Computed values

We ran HSE on a regular Si-Si bond with added F near the SiO2/Si(001) interface (model 2) (1.9 Å deep in Si, measured from interface 1) (remark: one site in one model; the passivant doesn't stay bonded at the defect; the defect moves or rebonds away from this site; its rebonding leaves an atom further out short of a bond) and found that its total spin magnetic moment (q = -1) is 0.00 μB, its closest-neighbor bond length of the F atom, to Si, charge state -1 is 1.693 Å and its Q(F) from IAO analysis, charge state -1 is -0.59 e.
When Li on C's site in 3C-SiC [F-43m] (charge +1, 2 unpaired electrons, Li relaxed off the site, like an interstitial beside a vacancy, no free-carrier scattering, 1e20 defects/cm³) is calculated with HSE06 (partly with r²SCAN force constants) + T-matrix and Boltzmann transport (remark: the same calculation in r2SCAN missed its lab check on dopants that give free carriers; the defect's scattering is probably a little low; leaves out scattering by the defect's spin or reorientation; may not be converged in the phonon mesh; from a small supercell, whose images affect the defect strongly; rough, as a distortion around the defect is nearly unstable), the lattice thermal conductivity at 300 K with a boundary scattering length of 20 nm is 27.1 W/(m K), the lattice thermal conductivity at 300 K with a boundary scattering length of 100 nm is 51.4 W/(m K) and the lattice thermal conductivity at 300 K with a boundary scattering length of 1000 nm is 67.9 W/(m K).
When an added fluorine atom in amorphous W36Si14N50 (mean of per-cell values, not corrected for tunneling) is calculated with PBEsol + harmonic transition-state theory on rescaled r²SCAN geometries and vibrations (remark: not checked against measurements; the glass itself settled at a site, which makes this unsure; a most stable site has a host atom moved to another place, and a lower one may have been missed; a cell of the glass isn't fully settled; the settled glass's own saddles weren't calculated, which makes the barrier unsure; an unconverged hop may be higher; for H in metallic glasses such barriers are mostly above the measured ones; a learned potential made the glass; may be off by several orders of magnitude), the decadic logarithm of the 25 °C diffusion constant in m²/s is -62.9, the decadic logarithm of the 100 °C diffusion constant in m²/s is -51.6 and the decadic logarithm of the 400 °C diffusion constant in m²/s is -31.6.
When the gas-phase dissociative ionization e⁻ + LaEt2(NH2) → LaEt2⁺ + NH2 + 2 e⁻ is calculated with CCSD(T)//ωB97X-D3(BJ) (remark: not checked against measurements), the thermochemical threshold at 0 K is 8.72 eV.
When a Si atom (bonded to 3 O at 1.66 to 1.70 Å and 1 Zr at 2.88 Å; 1.4 Å from the defect's centre; 0.9 Å into the amorphous SiO2 from the interface) at an O vacancy (charge 0; 0.3 Å into the amorphous Hf0.5Zr0.5O2 from the interface) in a stack of amorphous Hf0.5Zr0.5O2/amorphous SiO2 heterostructure is calculated with HSE06 ΔSCF (remark: atoms' shifts narrowly missed their lab check; one small model of the interface; the frozen core made Si's shifts 12% too large in test molecules), the Si 2p core-level shift (CLS) referenced to the same atom in the defect-free cell is -1.39 eV.
We ran PBE0-D3(BJ)/SMD//B3LYP-D4 with no outer waters on the aqueous equilibrium [Ge(OH)4] + C9H7NO ⇌ [Ge(C9H6NO)(OH)3] + H2O (ligand, in any protonation state: 8-hydroxyquinolinate) (remark: not checked against measurements, and ωB97M-V/SMD's mean absolute error on binding constants is 9.3 log units) and found that its log K at 25 °C is 1.3.
When a Ga atom (bonded to 4 O; 1.84 Å from the defect) at an O vacancy with one H 5.5 Å away (charge +1; as H on metal; the missing O was bonded to 1 In and 2 Ga; the metals nearest to the vacant site are Ga at 1.8 Å, Ga at 2.1 Å, In at 2.3 Å, Ga at 2.8 Å and Ga at 3.3 Å) in a-InGaZnO (In:Ga:Zn = 2:3:1) is calculated with r²SCAN (remark: such values missed their lab check; a learned potential made the glass), the C_Q(⁷¹Ga) is 23.4 MHz and the asymmetry parameter η of the electric field gradient tensor is 0.84.
We ran r²SCAN ΔSCF on r²SCAN+rVV10 geometries on a C atom (bonded to 3 H and C) of intact adsorbed acetic acid on α-Al2O3 with a hydroxylated (0001) facet carrying terminal OH at 5.1 nm⁻² and bridged OH at 5.1 nm⁻² (θ = 0.73 nm⁻²) (remark: a bond of the surface opens) and found that its C 1s core-level binding energy (CLBE, from the surface's pre-adsorption vacuum level, aligned to one measured peak) is 291.73 eV.
When a Ga atom (bonded to 4 O; to 5 O without the defect; 3.65 Å from the defect) at interstitial H (charge -1; as a hydroxyl; nearest metals Ga at 2.4 Å, Ga at 2.6 Å, Ga at 2.7 Å, Ga at 2.7 Å and Ga at 2.8 Å) in a-In-Ga-O (cation ratio In:Ga = 1:5) is calculated with r²SCAN (remark: not checked against measurements; a learned potential made the glass; metals trap two of the electrons, and in HSE06 such forms are almost never as stable as charge +1; without the cell's charged background, about 0.2 eV higher per unit of positive charge; with the core hole its sign may differ), the ΔEB(Ga 1s, initial state) with respect to the pristine-film Ga average is 0.31 eV and the defect-induced initial-state shift in the Ga 1s binding energy of the same atom is 0.23 eV.
We ran harmonic transition-state theory on rev-vdW-DF2 on the reaction Ru(CH2CHCHCH2)(PhEt)* → Ru(CH2CHCHCH2)* + PhEt* on Ru(10-11) (PhEt: ethylbenzene) (remark: this method missed its lab check on barriers; an adsorbate's ring lies on the surface, and has nearly left its metal) and found that its log10 of the forward rate constant in s⁻¹ at 200 °C is 11.3, its log10 of the forward rate constant in s⁻¹ at 300 °C is 11.5 and its log10 of the forward rate constant in s⁻¹ at 400 °C is 11.6.
We ran r²SCAN ΔSCF on r²SCAN+rVV10 geometries on a C atom (in a molecule with no bond to the surface; bonded to 3 H and C) of intact adsorbed HNEtMe on (101) face of alpha-cristobalite SiO2 carrying 4.9 hydroxyls per square nanometre as single silanols (θ = 0.61 nm⁻²) (remark: its lab check passed, but had no case like this; at best metastable, as a reacted form is lower) and found that its C 1s core-level binding energy (CLBE, from the surface's pre-adsorption vacuum level, aligned to one measured peak) is 290.35 eV.
When Zn2SnO4 (P4122) with 3.12% of the O sites occupied by Cl (1.5×10²¹ cm⁻³) (periodic neutral doping, mixed 3 Zn / 1 Sn neighbour shell, cell fixed at the r2SCAN lattice of the undoped host, site symmetry 1, no SOC) is calculated with TASK on r²SCAN geometries (remark: the same calculation in HSE06 missed its lab check), the calculated ΔEg (undoped host, same electron density, jellium background) is -0.055 eV, the increase in the optical gap ΔEg,opt (undoped host, equal electron density in jellium) is 1.244 eV, the optical effective mass for the same electron doping modelled by a uniform neutralising background instead of dopants is 0.481 m_0 and the Drude plasma frequency of the pristine host with the same electron concentration and a uniform compensating background is 2.10 eV.
We ran r²SCAN molecular dynamics on one impact of a neutral 25 eV Xe atom on surface-fluorinated monoclinic HfO2(-111) (F areal density 18.3 nm⁻²) (θ = 0°, impact point 0.1 Å from the uppermost Hf atom, impact parameter 0.54 Å to an F at +1.8 Å and 0.10 Å to an Hf at 0 Å relative to the top, Ts = 0 K, at the instant of maximum projectile force) (remark: one trajectory, not a mean) and found that its force felt by the impacting particle is 21.0 eV/Å, its distance r from the incident particle to the nearest Hf atom is 2.18 Å and its projectile position along the inward surface normal, with the highest host atom as zero is -1.77 Å.
When wurtzite GaN with Mg on 16.7% of the cation sites and Si on 16.7% of the cation sites ((0001) film at 0% biaxial strain, one quasi-random Ga32Mg8Si8N48 cell, uniform polarization reversal through the layered hexagonal structure) is calculated with r²SCAN+rVV10 (remark: not checked against measurements), the polarization switching barrier is 526.7 meV per formula unit, the relative energy of the reversed state (initial state = 0, dopants not redistributed) is 3.1 meV per formula unit and the spontaneous polarisation along c, taken as half the switched charge is 134.5 μC/cm2.
We ran ωB97M-V//ωB97X-D3(BJ) on the gas-phase oxidative addition Rh(Me-amd)(CO)2 + GeH4 → RhH(Me-amd)(GeH3)(CO)2 (Me-amd: N,N'-dimethylacetamidinate) (remark: this method missed its lab check on transition metals' reaction enthalpies) and found that its molar reaction enthalpy ΔrH at T = 298 K is -17.3 kJ mol⁻¹, its ΔrG(100 °C, 1 bar) is 34.9 kJ mol⁻¹, its ΔrG(200 °C, 1 bar) is 49.6 kJ mol⁻¹, its ΔrG(300 °C, 1 bar) is 64.2 kJ mol⁻¹ and its ΔrG(400 °C, 1 bar) is 78.7 kJ mol⁻¹.
When an O atom (bonded to 3 In; 3.48 Å from the defect) at interstitial H (charge +1; as a hydroxyl; nearest metals Zn at 2.4 Å, In at 2.7 Å, In at 2.8 Å, In at 3.0 Å and In at 3.5 Å) in a-In-Zn-O (cation ratio In:Zn = 5:1) is calculated with HSE06 on r²SCAN geometries (remark: such values missed their lab check; a learned potential made the glass), the ¹⁷O quadrupole coupling constant (C_Q) is 3.63 MHz.
When a N(O)-Ga(Hf) pair in ordered Hf0.5Zr0.5O2 [Pc] (polar orthorhombic phase, Hf and Zr in alternate (001) planes, charge +3, spin 1/2, on the O site with 1 Hf and 2 Zr at a mean 2.11 Å, about C1 symmetry, nucleus: O with 1 Ga at 1.88 Å, 2 Zr at 2.17 to 2.27 Å and 1 Hf at 2.25 Å, 2.83 Å from the atom with the most spin) is calculated with PBEsol on HSE06 geometries, the ¹⁷O Fermi contact term is -2.57 MHz, the anisotropic part b of the ¹⁷O hyperfine interaction (A∥ = a_iso + 2b) is -2.41 MHz, the ¹⁷O CQ is -2.21 MHz and the spin-up minus spin-down electron count in the atom's Voronoi cell is 0.014 electrons.
We ran HSE06 on r²SCAN+rVV10 geometries on a bilayer of GaSe-type GaInSe2 (Se-Ga-In-Se from the bottom) on SnSe2 in AbC BccB stacking (atomic planes listed from the bottom, A/B/C for anions, layers strained to share one in-plane unit cell) (remark: not checked against measurements) and found that its calculated E_gap is 1.1 eV.
When an O atom (neighbours Ga at 1.86 Å (which has 4 O), Ga at 1.88 Å (4 O), Zn at 2.08 Å (4 O)) in amorphous In-Ga-Zn oxide (In:Ga:Zn = 1:2:1) (defect-free, quenched sample 5, rearranged to a lower form, 1 eV broadening, energy scale calibrated to ZnO's measured peak) is calculated with r²SCAN with a full core hole (remark: not checked against measurements; a learned potential made the glass), the absolute height of the 1st of 3 peaks in the oxygen K-edge absorption spectrum is 1.27 Mb, the oxygen K-edge photoabsorption cross section at peak 2 of 3 is 0.73 Mb and the O K-edge XANES peak cross-section (peak 3 of 3) is 0.37 Mb.
When an O atom (neighbours Ga at 1.86 Å (which has 4 O), Ga at 1.86 Å (5 O), Zn at 1.93 Å (4 O)) in amorphous InGaZnO4 cooled from the melt at 3 K/ps (pristine, quenched model 6, 1 eV broadening, energies calibrated against the measured ZnO peak) is calculated with r²SCAN with a full core hole (remark: not checked against measurements; a learned potential made the glass), the absolute height of the 1st of 2 peaks in the oxygen K-edge absorption spectrum is 1.19 Mb and the oxygen K-edge photoabsorption cross section at peak 2 of 2 is 0.53 Mb.
When the etch step (*Ge)2(*GeF)GeF + Br2(g) → (*Ge)2GeBrF + *GeBrF (Br2 breaking the Ge-Ge dimer bond) on germanium (100) surface in the 2×1 reconstruction with one fluorine atom at each end of every dimer (in-plane cell area of 1.28 nm²) is calculated with r²SCAN+rVV10 (remark: not checked against measurements), the binding energy of the reactant to the surface (negative if bound) is -0.31 eV and the E_rxn (product minus isolated reactants) is -2.93 eV.
When Al_5 on F-terminated TiN(111), F filling every site of the next N layer (most stable configuration found, no reaction with the surface) is calculated with GGA-PBEsol (remark: the same calculation in r2SCAN+rVV10 missed its lab check; the intact adatom is only metastable; a larger cell may hold a lower, longer shape; rests on an intact structure that is metastable against reacting with the surface; an idealized termination), the −E_form per atom of the adsorbed cluster, relative to isolated adatoms (positive = stable) is 0.79 eV and the energy required to detach a single atom from the cluster onto the bare surface as an isolated adatom is 1.69 eV.
When Pca2_1 Hf0.5Zr0.5O2:(Al,Sc) with 3.12% Al and 3.12% Sc on the cation sublattice and 1.56% charge-compensating V_O on the O sublattice (fully relaxed, one Hf15Zr15AlScO63 SQS, uniform shift-across (SA) switching path through Pbcm, O passing through the cation planes) is calculated with GGA-PBEsol (remark: not checked against measurements), the polarization switching barrier is 137.4 meV per formula unit, the relative energy of the reversed state (initial state = 0, dopants not redistributed) is 0.0 meV per formula unit and the spontaneous polarisation along c, taken as half the switched charge is 70.1 μC/cm2.
When a surface Si atom (bonded to 3 Si, and to C of the adsorbate; 0.3 Å above the adsorbate-free surface's top heavy atom) beside reacted AlMe2Cl (split into CH3AlCl (on Si) and CH3 (on Si)) on bare Si(111), with adatoms and rest atoms (2×2) (θ = 0.65 nm⁻²) is calculated with r²SCAN on r²SCAN+rVV10 geometries (remark: the real surface's full reconstruction is left out; other products may be lower), the net Bader charge of the silicon atom in the ground state is 0.81 e and the Bader charge of Si with the core hole (hole charge included) is -0.36 e.
When the reaction SiH3(NiPr2) → SiH3* + NiPr2* (dissociative adsorption) on clean aluminum (111) surface (surface supercell of 1.10 nm²) is calculated with RPBE//r²SCAN+rVV10 (remark: not checked against measurements), the binding energy before reaction (negative if bound) is 0.18 eV, the energy change on going from the separated reactants to the product is 1.28 eV and the best-site reaction energy, separated reactants to product (best of the sites found) is 0.59 eV.
When a Zn atom (bonded to 4 O; 2.74 Å from the defect) at an O vacancy with one H 2.4 Å away (charge -1; as H on metal; the missing O was bonded to 4 Zn; the metals nearest to the vacant site are Zn at 1.6 Å, Zn at 1.6 Å, Zn at 1.8 Å, Zn at 2.3 Å and Zn at 3.2 Å) in a-Ga-Zn-O (cation ratio Ga:Zn = 1:5) is calculated with HSE06 on r²SCAN geometries (remark: such values missed their lab check; a learned potential made the glass; the structure isn't a minimum in HSE06; it may ionize in a larger cell; metals trap two of the electrons, and in HSE06 such forms are almost never as stable as charge +1; the sign means little, as η is near 1), the C_Q(⁶⁷Zn) is -25.2 MHz.
We ran ωB97M-V/SMD//B3LYP-D4 with 12 explicit outer waters on Y(C3H3O4)(H2O)7²⁺ (aq) (square antiprismatic, singlet, ligand bound by 1 carboxyl O, protonated at carboxyl O; ligand, in any protonation state: malonate) and found that its intrinsic atomic orbital charge summed over the explicit outer waters is 0.58 e.
We ran r²SCAN on planar-constrained hexagonal h-BeO with 33.3% of the cations replaced by Zn (fully relaxed, single Be32Zn16O48 SQS) (remark: not checked against measurements) and found that its energy difference from the wurtzite phase, E − E_wurtzite is 243.9 meV per formula unit.
We ran PBEsol on r²SCAN geometries on interstitial H (4.0 Å into the electrode from the electrode's outer plane; nearest its centre are H at 0.0 Å, Ti at 2.0 Å and Al at 2.0 Å) in a stack of amorphous HfO2 between Ti3AlC(001) electrodes (remark: atoms' shifts narrowly missed their lab check; one small model of the interface; the stack's own moments are left out) and found that its defect-induced Ti 2p core-level binding energy shift (initial-state approximation, mean of 2 atoms at 2.0 Å from the defect centre) is -0.02 eV, its initial-state contribution to the defect-induced Al 2p binding-energy shift of an atom 2.0 Å from the defect's center is 0.31 eV, its initial-state contribution to the defect-induced Ti 2p binding-energy shift of an atom 2.1 Å from the defect's center is -0.01 eV, its initial-state contribution to the defect-induced Ti 2p binding-energy shift of an atom 2.2 Å from the defect's center is -0.02 eV, its initial-state contribution to the defect-induced Al 2p binding-energy shift of an atom 2.4 Å from the defect's center is 0.15 eV and its defect-induced C 1s core-level binding energy shift (initial-state approximation, mean of 3 atoms at 2.9 Å from the defect centre) is 0.02 eV.
We ran rev-vdW-DF2 on the dissociation of adsorbed CH3CH(CH3)OH into adsorbed CH3C(CH3)OH and H on Rh(111) with 1.9 preadsorbed Cp ligands per nm² (A = 1.57 nm²) (remark: this method missed its lab check on clean surfaces' barriers; any barrier to entering the layer is left out) and found that its apparent activation barrier, referenced to the gas-phase reactant is 0.10 eV.
We ran r²SCAN on r²SCAN+rVV10 geometries on a Cl atom (bonded to 3 W of the surface) of reacted SiH3Cl (split into SiH3 (on W) and Cl (on W)) on bare W(110) slab (θ = 0.88 nm⁻²) (remark: other products may be lower) and found that its net Bader charge of the chlorine atom in the ground state is -0.63 e, its Bader charge of Cl with the core hole (hole charge included) is -0.13 e and its extra electrons in the adsorbate's Bader volumes with the core hole relative to the ground state (overestimate of charge transfer) is 0.56.
We ran ωB97M-V//ωB97X-D3(BJ) on NbI5 + SiCl3 → NbI4 + SiCl3I (abstraction, gas phase) (remark: this method missed its lab check on transition metals' reaction enthalpies) and found that its molar reaction enthalpy ΔrH at T = 298 K is -209.2 kJ mol⁻¹, its ΔrG(100 °C, 1 bar) is -206.9 kJ mol⁻¹, its ΔrG(200 °C, 1 bar) is -206.4 kJ mol⁻¹, its ΔrG(300 °C, 1 bar) is -205.8 kJ mol⁻¹ and its ΔrG(400 °C, 1 bar) is -205.2 kJ mol⁻¹.